Simulation summary

Calculations on CsSi3As3 (space group Pbam) with r2SCAN+rVV10 yield an electron mass (along c) of 0.14 m_e, an electron mass (along b) of 2.5 m_e and an electron mass (along a) of 6.9 m_e.
With r²SCAN, we obtain for La3LuBeS7 (space group P6_3) an electron mass (in the ab plane) of 26 m_e and an electron mass (along c) of 0.34 m_e.
Calculations on RbRh(PO4)2 (space group C2/m) with r²SCAN yield an electron mass (along a) of 1.6 m_e and an electron mass (along b) of 3.6 m_e.
Calculations on RaSrPo2 (space group R-3m) with r2SCAN+rVV10 yield an electron mass (in the ab plane) of 0.37 m_e and an electron mass (along c) of 0.36 m_e.
Calculations on Tl3WF7 (space group R3m) with r2SCAN+U yield an electron mass (in the ab plane) of 0.68 m_e and an electron mass (along c) of 1.3 m_e.
With r2SCAN+rVV10, we obtain for C12H8Ag2N4 (space group C2/c) an electron mass (along b) of 0.92 m_e, an electron mass (normal to the bc plane) of 8.3 m_e and an electron mass (along c) of 17 m_e.
With r²SCAN, we obtain for SrGe2O5 (space group C2/c) an electron mass (at 7° from the normal to the ab plane) of 0.34 m_e, an electron mass (along b) of 0.35 m_e and an electron mass (at 7° from a) of 0.38 m_e.
Calculations on Ba3Te4O11 (space group P-1) with r²SCAN yield an electron mass (at 13° from [111]) of 2.0 m_e, an electron mass (at 20° from [1−10]) of 2.2 m_e and an electron mass (at 11° from [01−1]) of 7.7 m_e.